compound  system  theory  remark  vertical dissociation energy for removing a neutral chlorine atom at fixed geometry [eV]
p(2×2)-reconstructed Si(100) slab (initially adsorbate-free, tilted dimers) with HCl added at an areal density of 0.8 nm⁻²  recoil ejection of Cl from the surface, kick along the outward normal to the Cl atom, which has 1 Cl-Si bond to the surface and is outermost, 1.18 nm² cell at 0 K  HSE06 on r2SCAN geometries  the same calculation in r2SCAN missed its lab check on differences between elements' cohesive energies  4.13